* V₃Mo₃Sb₂ in R32, (101̄0) facet, 4.1 Å thick film: HSE06 WF 4.08 eV
* D03 Fe₃Co: GAM electronic DOS in a window of about ±0.4 eV centered on the Fermi energy 0.528 states/eV per atom, near-EF spin polarization -46.68 %, largest local spin magnetic moment μ_spin 2.727 μ_B, magnetocrystalline anisotropy energy (positive for an easy axis) 0.000 meV per atom, uniaxial magnetocrystalline anisotropy constant Ku (positive for easy axis) 0.000 MJ/m³, orbital magnetic moment of the most magnetic element 0.053 μ_B
* BaAg2SiSTe3 in P1, P substituting for S, 1 in 4: MVS calculated largest spacing between adjacent energy levels near the Fermi level 0.758 eV, calculated energy gap between occupied and unoccupied states 0.000 eV
* In2Ga3PAs4 in Imm2, (010) surface, 10.2 Å film: PBEsol CBM depth below vacuum 4.43 eV
* Sc₂FeAu in P4/mmm, neutral V_Fe, 32-atom host supercell, chemical potentials taken from the elemental phases: MACE-MPA-0 (machine-learned potential) defect formation energy 0.69 eV
* NiAgCu₄Al₂ in R3m, neutral Al_Cu (next to 3 Ag, 6 Al, 2 Cu and 3 Ni), 32-atom host supercell, chemical potentials taken from the elemental phases: SevenNet-l3i5 (machine-learned potential) defect formation energy -0.59 eV
* ordered Mg₀.₄Zn₀.₆S₀.₈Te₀.₂ in R3m, (112̄0) facet, 7.9 Å thick film: HSE12+SOC calculated min. direct gap 3.225 eV
* NaLiH2Se2 in Pnn2: PBEsol (remark: doubtful: the cell and its end members may not have kept one structure) mixing energy relative to LiHSe and NaHSe in the Ama2 structure 32.33 meV per atom
* Ag₈Sn₃ in C2/m, Ga_Sn (next to 11 Ag and 1 Sn), substitution level 1/9: PBEsol energy of substitution -0.05 eV
* BaMnPtO₆ in P312, neutral Pt_Mn, 54-atom supercell: SCAN+rVV10 total spin moment per cell 3 μ_B, largest local spin magnetic moment μ_spin 2.528 μ_B
* Si₄AsN₃O₂ in P1: r2SCAN electron effective mass m* 0.60 m_e
* Sc₄TiN₅ in I4/mmm: PET-OMAD-S (machine-learned potential) volume per atom 10.7 Å³/atom
* TaNb11 in Immm, (001) surface, 14.8 Å film: r²SCAN+SOC electronic DOS in a window of about ±0.2 eV centered on the Fermi energy 1.013 states/eV per atom
* NbMo₅ in C2/m, Ta_Nb, substitution level 1/6: HSE03 electronic DOS in a window of about ±0.4 eV centered on the Fermi energy 0.471 states/eV per atom
* CdHg₂SSe₂ in Cmc2₁: LDA (remark: doubtful: it includes the strain energy of another functional's geometry) E_form -0.35 eV atom⁻¹
* Mg₃Ge₂ in P4/mbm: r2SCAN theoretical density 3.667 g cm⁻³, nearest-neighbor distance averaged over all atoms 2.675 Å, cell length a 6.951 Å, unit-cell parameter c 4.089 Å, average distance between each Ge atom and its closest neighbour 2.485 Å